Crystal  Case  Theory  Remark  Lowest unoccupied energy level of the slab relative to vacuum after the reaction step and removal of any gaseous product [eV]
α-cristobalite SiO2(101) with 4.9 Si-H per nm²  etch step (*O)3SiH + HCl(g) → (*O)3SiCl + H2(g) (HCl replacing H), 1.63 nm² supercell  HSE06-D3(BJ)//r2SCAN+rVV10  -  -0.61
Si(111), with one H on each top Si atom  etch step (*Si)GeHF2 + HF(g) + H2O(g) → *SiH + GeHF3(g) + H2O(g) (HF breaking the last Ge-Si back bond, with H2O as the proton's relay), 1.15 nm² cell  r2SCAN+rVV10  its k-points omit Γ, so the gap may be too wide  -3.62